Simulation summary

Calculations on Au replacing In in rhombohedral diindium trioxide (3.57% Au) with DFT-LDA (remark: doubtful: the moment doesn't fit the electron count, so bands are partly filled on this k-mesh) yield a net magnetic moment of the simulation cell (spin only) of 1.778 Bohr magnetons and a largest atomic spin magnetic moment of 0.704 Bohr magnetons.

Calculations on Pb substituting for Bi in TlCu2BiCl6 (space group R-3) (1 in 4) with WC yield a net magnetic moment of the simulation cell (spin only) of 0.997 Bohr magnetons and a largest atomic spin magnetic moment of 0.105 Bohr magnetons.

Calculations on a neutral Mn-on-Hf antisite defect in F6 Hf1 Mn1 (space group Fm-3m) (32-atom cell) with DFT-LDA yield a net magnetic moment of the simulation cell (spin only) of 23 Bohr magnetons and a largest atomic spin magnetic moment of 4.451 Bohr magnetons.

Calculations on Te replacing Cu in chalcopyrite copper thiogallate (1 in 8) with r2SCAN+rVV10 yield a net magnetic moment of the simulation cell (spin only) of 1 Bohr magnetons and a largest atomic spin magnetic moment of 0.222 Bohr magnetons.

With GGA-PBEsol, we obtain for Zn replacing Ga (6-fold site) in Ca2 Ga2 O5 (space group Ima2) (1 in 8) (remark: doubtful: the moment doesn't fit the electron count, so bands are partly filled on this k-mesh) a net magnetic moment of the simulation cell (spin only) of 0.551 Bohr magnetons and a largest atomic spin magnetic moment of 0.079 Bohr magnetons.

Calculations on Cr replacing vanadium in O5 Sr1 V2 (space group Pmmn) (1 in 8) with r2SCAN+rVV10 yield a net magnetic moment of the simulation cell (spin only) of 1 Bohr magnetons and a largest atomic spin magnetic moment of 1.660 Bohr magnetons.

With HSE06 hybrid DFT, we obtain for Pb substituting for Sn in stannite Cu2MnSnSe4 (space group I-42m) (1 in 4) a net magnetic moment of the simulation cell (spin only) of 19.5 Bohr magnetons and a largest atomic spin magnetic moment of 4.492 Bohr magnetons.

With DFT-LDA, we obtain for Sn replacing W in WO3 (tungstia) (space group P-421m) (1 in 8) (remark: doubtful: the moment doesn't fit the electron count, so bands are partly filled on this k-mesh) a net magnetic moment of the simulation cell (spin only) of 0.617 Bohr magnetons and a largest atomic spin magnetic moment of 0.062 Bohr magnetons.

Calculations on a neutral Ta vacancy in Ta2VO6 (space group C2/m) (36-atom cell) with GGA-PBEsol yield a net magnetic moment of the simulation cell (spin only) of 7 Bohr magnetons and a largest atomic spin magnetic moment of 1.466 Bohr magnetons.

With mBEEF, we obtain for As replacing Se (3-fold site) in Ge1 Se4 Sr2 (space group Ama2) (1 in 16) a net magnetic moment of the simulation cell (spin only) of 1 Bohr magnetons and a largest atomic spin magnetic moment of 0.356 Bohr magnetons.

Calculations on B substituting for Si in Sr2ZnSi2O7 (space group P-421m) (1 in 8) with r2SCAN meta-GGA yield a net magnetic moment of the simulation cell (spin only) of 1 Bohr magnetons and a largest atomic spin magnetic moment of 0.487 Bohr magnetons.

Calculations on a neutral K vacancy in F6 K2 Ru1 (space group P-3m1) (27-atom cell) with HSE06 hybrid DFT yield a net magnetic moment of the simulation cell (spin only) of 7 Bohr magnetons and a largest atomic spin magnetic moment of 1.543 Bohr magnetons.

Calculations on a neutral In-on-P antisite (site 1 of 3) in In4Al2P3As3 (space group P3m1) (48-atom cell) with PBEsol+D3(BJ) (remark: doubtful) yield a net magnetic moment of the simulation cell (spin only) of 0.214 Bohr magnetons and a largest atomic spin magnetic moment of 0.057 Bohr magnetons.

Calculations on Sr substituting for Nb in fergusonite YNbO4 (space group C2/c) (1 in 4) with GGA-PBEsol yield a net magnetic moment of the simulation cell (spin only) of 3 Bohr magnetons and a largest atomic spin magnetic moment of 0.538 Bohr magnetons.

Calculations on a neutral Sr vacancy in B3 N6 Na1 Sr4 (space group Im-3m) (28-atom cell) with GGA-PBEsol (remark: doubtful: the moment doesn't fit the electron count, so bands are partly filled on this k-mesh) yield a net magnetic moment of the simulation cell (spin only) of 1.777 Bohr magnetons and a largest atomic spin magnetic moment of 0.092 Bohr magnetons.

Calculations on a neutral F interstitial in CrAuF6 (space group R-3) (32-atom cell) with r2SCAN+rVV10 (remark: doubtful: the cell isn't fully relaxed) yield a net magnetic moment of the simulation cell (spin only) of 7.001 Bohr magnetons and a largest atomic spin magnetic moment of 2.302 Bohr magnetons.

With r2SCAN+rVV10, we obtain for Fe replacing Sn in Ge1 O8 Si2 Sn1 (space group P2) (1 in 4) a net magnetic moment of the simulation cell (spin only) of 4 Bohr magnetons and a largest atomic spin magnetic moment of 3.092 Bohr magnetons.

With optPBE-vdW, we obtain for Ca replacing Sn in alpha-PbO2-type tin(IV) oxide (1 in 8) a net magnetic moment of the simulation cell (spin only) of 2 Bohr magnetons and a largest atomic spin magnetic moment of 0.374 Bohr magnetons.

Calculations on P replacing O (site 2 of 4) in Bi1 I1 O4 (space group Pca21) (1 in 16) with rVV10 yield a net magnetic moment of the simulation cell (spin only) of 1 Bohr magnetons and a largest atomic spin magnetic moment of 0.458 Bohr magnetons.

Calculations on Al replacing vanadium in 1T-vanadium(IV) sulfide (11.1% Al) with HSE06+D3(BJ) yield a net magnetic moment of the simulation cell (spin only) of 7.973 Bohr magnetons and a largest atomic spin magnetic moment of 1.417 Bohr magnetons.

With r2SCAN meta-GGA, we obtain for Sb replacing Cd in Ag2 Cd1 Se4 Si1 (space group I-42m) (1 in 4) (remark: doubtful: the moment doesn't fit the electron count, so bands are partly filled on this k-mesh) a net magnetic moment of the simulation cell (spin only) of 0.705 Bohr magnetons and a largest atomic spin magnetic moment of 0.208 Bohr magnetons.

Calculations on a neutral Bi vacancy in Na3Ba3PBi2 (space group P31m) (27-atom cell) with r2SCAN meta-GGA (remark: doubtful: the moment doesn't fit the electron count, so bands are partly filled on this k-mesh) yield a net magnetic moment of the simulation cell (spin only) of 0.750 Bohr magnetons and a largest atomic spin magnetic moment of 0.045 Bohr magnetons.

Calculations on a neutral F interstitial in Cu2 Ge1 Mn1 Se4 (space group Pmn21) (32-atom cell) with vdW-DF-C09 yield a net magnetic moment of the simulation cell (spin only) of 19 Bohr magnetons and a largest atomic spin magnetic moment of 4.466 Bohr magnetons.

Calculations on a neutral U vacancy in Mn1 O4 U1 (space group Imma) (24-atom cell) with PBEsol+SOC (remark: doubtful: the moment doesn't fit the electron count, so bands are partly filled on this k-mesh) yield a net magnetic moment of the simulation cell (spin only) of 13.17 Bohr magnetons, a largest atomic spin magnetic moment of 3.091 Bohr magnetons and a max. abs. orbital moment on a single atom of 0.218 Bohr magnetons.

With r2SCAN+D3(BJ)-ATM, we obtain for a neutral N vacancy (site 1 of 3) in Al1 B1 Ga1 N3 (space group Cmc21) (24-atom cell) (remark: doubtful) a net magnetic moment of the simulation cell (spin only) of 0.500 Bohr magnetons and a largest atomic spin magnetic moment of 0.050 Bohr magnetons.

Calculations on a neutral In vacancy in a sheet of In1 Si1 Te3 (30-atom cell) with GGA-PBEsol (remark: doubtful) yield a net magnetic moment of the simulation cell (spin only) of 0.448 Bohr magnetons and a largest atomic spin magnetic moment of 0.018 Bohr magnetons.

With GGA-PBEsol, we obtain for a neutral Ce vacancy (18-fold site) in B1 Ce1 Pt4 (space group P6/mmm) (36-atom cell) a net magnetic moment of the simulation cell (spin only) of 2.399 Bohr magnetons and a largest atomic spin magnetic moment of 0.465 Bohr magnetons.

With DFT-LDA, we obtain for Mn substituting for Mg in orthorhombic MgSiN2 (space group Pna21) (1 in 8) a net magnetic moment of the simulation cell (spin only) of 5 Bohr magnetons and a largest atomic spin magnetic moment of 4.615 Bohr magnetons.

With r2SCAN meta-GGA, we obtain for Ag3 Mn3 Na3 S1 Te5 (space group Cm) (close pair) (remark: not the ground state) a net magnetic moment of the simulation cell (spin only) of 30 Bohr magnetons, a largest atomic spin magnetic moment of 4.535 Bohr magnetons and a pair interaction energy (negative = attractive) of -0.287 eV.

Calculations on O replacing F (2-fold site) in Al1 F5 K1 Rb1 (space group Pmmm) (1 in 20) with GGA-PBEsol yield a net magnetic moment of the simulation cell (spin only) of 1 Bohr magnetons and a largest atomic spin magnetic moment of 0.701 Bohr magnetons.

With BLYP, we obtain for a neutral P vacancy (next to 4 Ga) in Al1 Ga3 P3 Sb1 (space group R3m) (32-atom cell) (remark: doubtful: the moment doesn't fit the electron count, so bands are partly filled on this k-mesh) a net magnetic moment of the simulation cell (spin only) of 0.556 Bohr magnetons and a largest atomic spin magnetic moment of 0.080 Bohr magnetons.

With r2SCAN meta-GGA, we obtain for a neutral Sr vacancy (site 1 of 2) in Sr5Cu2O8 (space group I4/mmm) (45-atom cell) a net magnetic moment of the simulation cell (spin only) of 1.989 Bohr magnetons and a largest atomic spin magnetic moment of 0.112 Bohr magnetons.